DFT results

[DFT (PBEsol)] Rb2TaSBr5 (I4mm): heat of formation = -1.43 eV per atom
[PET-MAD-S 1.6 (machine-learned potential)] ordered Sn3.5Si0.5Pb3 (R3m): heat of formation = 0.16 eV per atom
[MACE-MPA-0 (machine-learned potential)] Ti3B2O (C2/m): heat of formation = -1.23 eV per atom
[HSE06 hybrid DFT] Pb2AuCuS2F2 (P-4m2) (remark: doubtful: it includes the strain energy of another functional's geometry): heat of formation = -1.01 eV per atom
[WC] K2PbCl4 (C2/m): heat of formation = -1.78 eV per atom
[SCAN+rVV10] SrIn2O4 (R-3m) (remark: doubtful: it includes the strain energy of another functional's geometry): heat of formation = -2.16 eV per atom
[DFT (PBEsol)] NiAs-type AuSn: heat of formation = -0.21 eV per atom [expt.: formation enthalpy -30.5 kJ/mol (hexagonal, 298 K)]
[RPA@PBEsol] Co2PdNi3 (P2/m) (remark: doubtful: it includes the strain energy of another functional's geometry): heat of formation = 0.00 eV per atom
[DFT-LDA] BiTaO4 (Cmcm) (remark: doubtful: it includes the strain energy of another functional's geometry): heat of formation = -2.31 eV per atom
[SCAN] ordered Cd0.75Zn0.25S0.75Te0.25 (P3m1) (remark: doubtful: it includes the strain energy of another functional's geometry): heat of formation = -0.68 eV per atom
[rSCAN] ordered K0.5Li0.5NbO3 (Amm2) (remark: doubtful: it includes the strain energy of another functional's geometry): heat of formation = -2.76 eV per atom
[DFT-LDA] Ru2CoNiSi4 (Cmmm) (remark: doubtful: it includes the strain energy of another functional's geometry): heat of formation = -0.47 eV per atom
[DFT (PBEsol)] Ag4Co (Ibam): heat of formation = 0.27 eV per atom
[MACE-MPA-0 (machine-learned potential)] CsTiI3 (P6_3/mmc): heat of formation = -1.20 eV per atom
[DFT-LDA] Ga2SbBi (P-4m2): heat of formation = -0.05 eV per atom
[HSE06 hybrid DFT] VFe5Al2 (R-3m) (remark: doubtful: it includes the strain energy of another functional's geometry): heat of formation = 0.22 eV per atom
[DFT-LDA] Pb3Hg2S4Se (I-4m2) (remark: doubtful: it includes the strain energy of another functional's geometry): heat of formation = -0.25 eV per atom
[r2SCAN meta-GGA] Ba2BiO3F (P4/nmm): heat of formation = -2.55 eV per atom
[DFT (PBEsol)] CsRbNiCl5 (Imm2): heat of formation = -1.34 eV per atom
[MACE-MPA-0 (machine-learned potential)] Mg2SnTe3 (P-3m1): heat of formation = -0.64 eV per atom
[MS2] Nb6C5P (P-31m) (remark: doubtful: it includes the strain energy of another functional's geometry): heat of formation = -0.40 eV per atom
[DFT (PBEsol)] As8O8Te3S (P4/mmm): heat of formation = -0.52 eV per atom
[r2SCAN meta-GGA] UCuSb2 (P4/nmm): heat of formation = -0.41 eV per atom
[DFT-LDA] ordered In0.5Ga0.5Se (P3m1): heat of formation = -0.52 eV per atom